DFT results

| Formula | Symmetry | System | Method | Remark | Result |
|---|---|---|---|---|---|
| orthorhombic Sn2SrSe3 | Immm, orthorhombic | uniaxial [010] strain of -1.2% | r²SCAN | - | calculated band gap 0.78 eV |
| hafnium indium carbide MAX phase | - | - | LAK | doubtful: it includes the strain energy of another functional's geometry | heat of formation -0.78 eV atom⁻¹ |
| monoclinic Cd2RbKSb2Cl12 | C2, monoclinic | - | HSE | - | calculated E_g (direct) 4.365 eV |
| tetragonal Fe5W4Ge | P4/mmm, tetragonal | - | TPSS | - | magnetization M 0.78 μ_B/atom |